Simulation summary

## hexagonal ZrFe<sub>3</sub> in #194
r²SCAN results
states at the Fermi level: 0.50 per eV per atom

## cubic CuAgZnGa in #216
r²SCAN results
states at the Fermi level: 0.19 per eV per atom

## orthorhombic Nb<sub>3</sub>Be<sub>3</sub>Ga<sub>2</sub> in #63
r²SCAN results
states at the Fermi level: 0.28 per eV per atom

## MnAu6Zn8 in R-3
r²SCAN results
states at the Fermi level: 0.32 per eV per atom

## cubic Ti<sub>6</sub>In<sub>2</sub>CO in #225
r²SCAN results
states at the Fermi level: 0.52 per eV per atom

## orthorhombic DyZn<sub>2</sub> in #74
r²SCAN results
states at the Fermi level: 0.54 per eV per atom

## CaPdZn2Si in Imm2
r²SCAN results
states at the Fermi level: 0.46 per eV per atom

## La3CuAg in Cmcm
r²SCAN results
states at the Fermi level: 0.89 per eV per atom

## tetragonal Sc<sub>4</sub>Mg<sub>3</sub>Pd in #123
r²SCAN results
states at the Fermi level: 0.69 per eV per atom

## hexagonal TbAuGe in #186
r²SCAN results
states at the Fermi level: 0.13 per eV per atom

## hexagonal Rb<sub>3</sub>AuPo in #176
r2SCAN+rVV10 results
states at the Fermi level: 0.24 per eV per atom

## Sc2TaNbGe2 in P-4m2
r²SCAN results
states at the Fermi level: 0.43 per eV per atom

## tetragonal Os<sub>2</sub>Al<sub>3</sub> in #139
r²SCAN results
states at the Fermi level: 0.29 per eV per atom

## orthorhombic La<sub>5</sub>Au<sub>2</sub>Ge<sub>2</sub> in #64
r²SCAN results
states at the Fermi level: 0.78 per eV per atom

## hexagonal YNiPt in #189
r²SCAN results
states at the Fermi level: 0.49 per eV per atom

## Hf2Co3Zn in R-3m
r²SCAN results
states at the Fermi level: 0.80 per eV per atom

## orthorhombic Ca<sub>4</sub>Cu<sub>3</sub>Ag in #25
r²SCAN results
states at the Fermi level: 0.53 per eV per atom

## monoclinic Co<sub>5</sub>Rh in #12
r²SCAN results
states at the Fermi level: 0.86 per eV per atom

## monoclinic Y<sub>2</sub>NiGa in #11
r²SCAN results
states at the Fermi level: 0.68 per eV per atom

## Ca2W2N5 in C2/m
r²SCAN results
states at the Fermi level: 0.15 per eV per atom

## orthorhombic ZrTi<sub>2</sub>Al in #38
r²SCAN results
states at the Fermi level: 0.55 per eV per atom

## orthorhombic Sc<sub>4</sub>ZrN<sub>5</sub> in #71
r²SCAN results
states at the Fermi level: 0.14 per eV per atom

## tetragonal Y<sub>2</sub>Pd<sub>4</sub>AlSn<sub>3</sub> in #115
r²SCAN results
states at the Fermi level: 0.47 per eV per atom

## orthorhombic Mn<sub>3</sub>Ru in #63
r²SCAN results
states at the Fermi level: 0.62 per eV per atom